formula, space group, case, theory, remark, result
Re at the Σ5 symmetric tilt grain boundary with [001] tilt axis and (310) GB plane in bcc W, -, one solute atom per 0.79 nm², PBEsol, the same calculation in r2SCAN missed its lab check, "E_seg,min (from a bulk W substitutional site, negative if bound) -0.39 eV"
entrance-channel complex of the protolysis RhF₆(g) + CH₃C(O)OH(g) → Rh(CH₃C(O)O)F₅(g) + HF(g), -, quartet, ωB97M-V//ωB97X-D3(BJ), not checked against measurements, "H(298 K) − ΣH(free reactants, 298 K) -130.3 kJ mol⁻¹"
amorphous phase of Al₃O₃N, -, "reaction Al-O + NH3 → Al-NH2 + H-O of one molecule with one Al-O bond, at one 1.98 Å bond picked as typical, with the attacked Al bonded to 3 O and 2 N, and the leaving O to 3 Al at angles of 88° and 123° to the bond", PBE0-D3(BJ) on r2SCAN+rVV10 geometries, a learned potential made the glass, calculated HOMO–LUMO gap at Γ of the initial molecule-free cell 5.47 eV; calculated Γ-point band gap of the supercell in the pre-reaction complex 5.50 eV; calculated Γ-point band gap of the cell at the transition state 5.49 eV; calculated E_g(Γ) of the product cell 5.61 eV
clean m-WO₃(001), -, "recoil ejection of WO from the surface, kick along the outward normal to the group WO as a whole, which has 5 W-O bonds to the surface and whose W lies 1.65 Å below the highest atom, 1.08 nm² cell at 0 K, one trajectory after a recoil of 13.67 eV, the departing fragment being the kicked atoms with any ligands that hung on them, less any that have broken away", r2SCAN molecular dynamics, "may be off, as the trajectory didn't conserve energy well", sphere-integrated spin magnetization of the escaping fragment at 15.33 fs 0.00 μB; sphere-integrated spin magnetization of the escaping fragment at 31.24 fs 0.00 μB; sphere-integrated spin magnetization of the escaping fragment at 52.18 fs 0.00 μB; sphere-integrated spin magnetization of the escaping fragment at 80.25 fs 0.00 μB; sphere-integrated spin magnetization of the escaping fragment at 107.25 fs 0.00 μB; sphere-integrated spin magnetization of the escaping fragment at 137.25 fs 0.00 μB
"Al(CH₃)₂Cl* → Al(CH₃)₂* + Cl*, Al/Ni-terminated NiAl(110), 1.2 iPr-dad nm⁻² precoverage", -, "1.64 nm² cell, iPr-dad: 1,4-diisopropyl-1,4-diazabutadiene", optB88-vdW//rev-vdW-DF2, the same calculation in rev-vdW-DF2 missed its lab check on clean surfaces' barriers; the saddle has no imaginary mode on a rigid slab; the clean surface's cell may differ in width, difference in gas-referenced transition-state energy between the covered and clean surfaces (covered − clean) -0.37 eV
reaction Ru(C6H6)(chd)* → Ru(chd)* + C6H6* on Al-terminated RuAl(100) precovered with 6.2 CH3 per nm², -, "1.61 nm² cell, chd: 1,3-cyclohexadiene", rev-vdW-DF2, this method missed its lab check on clean surfaces' barriers; the clean surface's value is doubtful, difference in gas-referenced transition-state energy between the covered and clean surfaces (covered − clean) 0.08 eV
rutile tin dioxide, No. 136, "copper substituting for tin (Cu_Sn), charge -1, 2 unpaired electrons, no free-carrier scattering, 1e20 defects/cm³, averaged over directions", HSE06 (partly with r2SCAN force constants) + T-matrix and Boltzmann transport, the same calculation in r2SCAN missed its lab check on dopants that give free carriers; the defect's scattering is probably a little low; leaves out scattering by the defect's spin or reorientation, lattice thermal conductivity (LTC) at T = 200 K 65.5 W/m-K; lattice thermal conductivity (LTC) at T = 400 K 30.3 W/m-K; lattice thermal conductivity (LTC) at T = 600 K 19.7 W/m-K
N DB (two Si backbonds) + F near the Si₃N₄/Si(001) interface, -, 0.4 Å into the amorphous Si3N4 from interface 1, HSE06, "one site in one model; the defect moves or rebonds away from this site; the site was built around H, so may be tight; a lower structure may be missing; its depth differs with its charge; not checked against measurements", "energy of passivation with F₂ molecules as the source or sink of atoms (E_F midway between the Si VBM and CBM, negative if exothermic) 0.15 eV; reaction energy ΔE of defect + HF → passivated defect + 1/2 H₂ (Fermi level at Si midgap, negative when exothermic) 3.05 eV"
a-InGaZnO (In:Ga:Zn = 3:2:1), -, "In atom (bonded to 6 O; 3.28 Å from the defect) at an O vacancy holding two H (charge +2; as one H on metal and a hydroxyl; the missing O was bonded to 2 In and 2 Ga; nearest metals Ga at 1.7 Å, In at 2.3 Å, In at 2.4 Å, Ga at 2.6 Å and In at 3.5 Å)", HSE06 on r2SCAN geometries, "such values missed their lab check, which had only other elements; a learned potential made the glass", ¹¹⁵In quadrupolar coupling constant C_Q 225 MHz
TS2 for cleavage of the Si–O bond of the SiO₂ model cluster SiF₃-OSi(OH)₃ by HF in water, -, "2 further explicit waters, etchant at 1 mol/L, associative path; at this point: Si-O forms and H transfer", ωB97M-V/SMD//B3LYP-D4, -, WBI(Si–O_leaving) 0.58; intrinsic atomic orbital partial charge on the central silicon atom 2.05 e; IAO charge q(O) of the leaving atom -0.96 e; Wiberg bond order (WBO) of the forming silicon–oxygen bond 0.05
m-hafnium oxide, -, "osmium substituting for hafnium (Os_Hf), charge -1, spin 1/2, about C1 symmetry, nucleus: O with 3 Hf at 2.12 to 2.26 Å and 1 Os at 2.18 Å, 2.18 Å from the atom with the most spin", HSE06, -, smallest-magnitude principal value of the ¹⁷O hyperfine tensor -5.15 MHz; principal component of A(¹⁷O) with the second-largest magnitude -6.11 MHz; oxygen-17 hyperfine interaction tensor eigenvalue farthest from zero -16.4 MHz; core-polarisation term of the isotropic ¹⁷O HFCC 1.64 MHz
"C substituting for O, with H added, near the a-HfO₂/a-InGa₃Zn₂O₈ interface", -, 1.9 Å into the amorphous InGa3Zn2O8 from interface 1, r2SCAN, one site in one model; one charge is only metastable; the glass itself may hold the carrier; the passivant doesn't stay bonded at the defect; includes a wider rearrangement of the stack; its depth differs with its charge; the same calculation in HSE06 missed its lab check, thermodynamic transition level ε(+5/-1) relative to the valence band maximum of amorphous InGa₃Zn₂O₈ 2.28 eV
α-cristobalite SiO2(101) with 4.9 single silanols per nm², -, "reaction O-H* + Ti(NEtMe)4 → O-Ti(NEtMe)3* + HNEtMe (first ligand exchange), 1.63 nm² cell", HSE06-D3(BJ)//r2SCAN+rVV10 with a ωB97M-V cluster correction, r2SCAN+rVV10 missed its lab check on barriers; a higher saddle may lie on the way; the saddle covers only a later part of the step; the saddle covers only part of the step, "reverse activation barrier E_a,r with respect to the adsorbed products 0.61 eV"
wurtzite ZnO with Cd on 25% of the cation sites, -, "(0001) film at 0% biaxial strain, one quasi-random Zn36Cd12O48 cell", r2SCAN+rVV10, not checked against measurements, lattice constant a 3.319 angstrom; c-axis lattice parameter 5.303 angstrom
the reactant complex of the gas-phase protolysis HfCl4 + CH3CH(CH3)OH → Hf(CH3CH(CH3)O)Cl3 + HCl, -, singlet, PBE0-D3(BJ)//ωB97X-D3(BJ), not checked against measurements, "H(298 K) − ΣH(free reactants, 298 K) -86.1 kJ mol⁻¹"
wurtzite ZnO, P63mc, "Rh on Zn's site, charge +2, spin 1/2, about Cs symmetry, nucleus: O with 1 Rh at 1.89 Å and 3 Zn at 2.06 to 2.11 Å, 1.89 Å from the atom with the most spin", DD-PBE0 on HSE06 geometries, -, isotropic hyperfine interaction with the oxygen-17 nucleus -7.86 MHz; anisotropic ¹⁷O hyperfine coupling constant b (A∥ = a + 2b) -15.3 MHz; ¹⁷O quadrupolar coupling constant C_Q -8.20 MHz; net spin within the atom's Voronoi cell 0.076 electrons
gaseous CrO(OH), -, name: hydroxooxochromium, binary-encounter-Bethe (BEB) theory on G0W0 levels//ωB97X-D3(BJ), not checked against measurements, peak value of the total electron ionisation cross-section Q_ion 7.50 Å²; electron energy at the ionization cross section maximum 96 eV
amorphous oxide of In and Ga in the atomic ratio 1:1, -, "O atom (bonded to 3 In and 1 Ga; 3.20 Å from the defect) at an O vacancy holding one H (charge -1; as H on metal; the missing O was bonded to 2 In and 1 Ga; nearest metals Ga at 1.9 Å, In at 2.3 Å, In at 2.5 Å, In at 3.6 Å and Ga at 3.7 Å)", HSE06 on r2SCAN geometries, "such values missed their lab check; a learned potential made the glass; it may ionize in a larger cell; metals trap two of the electrons, and in HSE06 such forms are almost never as stable as charge +1", NQCC C_Q for ¹⁷O 1.48 MHz
cleavage of the Si–N bond by HF in water for the SiF₃-N(CH₃)SiH₃ cluster model of SiCN, -, "3 further explicit waters, etchant at 1 mol/L, associative path", LC-ωPBE-D3(BJ)/SMD//B3LYP-D4, this method missed its lab check; the change with temperature is unreliable; ωB97M-V's Si-N barriers are far below those from measured etch rates, log10 of the Eyring rate constant per bond (s⁻¹) at 80 °C and 1 M etchant 5.6
amorphous oxide of In and Ga in the atomic ratio 2:1, -, "O atom (bonded to 2 In and 1 Ga; to 3 In and 1 Ga without the defect; 2.65 Å from the defect) at an O vacancy holding one H (charge -1; as H on metal; the missing O was bonded to 1 In and 2 Ga; nearest metals In at 1.7 Å, Ga at 1.9 Å, Ga at 2.4 Å, In at 3.2 Å and Ga at 3.4 Å)", LAK on r2SCAN geometries, "such values missed their lab check; a learned potential made the glass; it may ionize in a larger cell; metals trap two of the electrons, and in HSE06 such forms are almost never as stable as charge +1", NQCC C_Q for ¹⁷O 4.78 MHz
H at an interstitial site in amorphous In-Si oxide (In:Si = 14:1 at. ratio), -, "mean over 7 sites with 3 In around the site, Fermi level at the conduction band minimum, against ½H2", HSE06, a learned potential made the glass; not checked against measurements, formation energy E_f of the -1 charge state (-1 state restricted to the hydride) 1.72 eV
"vacancy-compensated Lu-doped Pca2₁ ZrO₂, Lu on 6.25% of cation sites and vacancies on 1.56% of O sites", -, "(001) film at -2% biaxial strain, one quasi-random Zr30Lu2O63 cell, uniform polarization reversal with oxygen crossing the cation planes, through Pbcm", PBEsol, not checked against measurements, activation barrier for ferroelectric switching 122.9 meV per formula unit; energy difference between the reversed and initial states at fixed dopant positions 1.6 meV per formula unit; P_s along c (ΔP/2) 65.5 μC cm⁻²
"InGaZnO₄ (amorphous, surface OH: 6.9 nm⁻²)", -, "band of the Ga-O stretch of O bonded to Ga and W (one mode per cell) at the reacting site before the step O-H* + O-WF5* → (O)2WF4* + HF (earlier: WF6 binds at O-H and loses F as HF), 1.2 nm² cell", r2SCAN+rVV10, "not checked against measurements; one small patch, and a learned potential made the glass; less sure, as it couples to atoms that were held", IR intensity per cell from the dynamic dipole normal to the surface 6.9 km/mol
Si-Si oxidation in the SiH(OH)₂-SiH₃ silicon cluster model by H₂SO₅(aq), -, "3 further explicit waters, etchant at 1 mol/L, its parts already together, one-step oxidation", PBE0-D3(BJ)/SMD//B3LYP-D4, this method missed its lab check, Gibbs free energy of activation ΔG‡ at 25 °C for the greatest climb from the reactants or any previously reached minimum 74.5 kJ mol⁻¹; decadic logarithm of the Eyring–Polanyi rate per bond in s⁻¹ at 25 °C with the pre-formed etchant complex at 1 mol dm⁻³ -0.3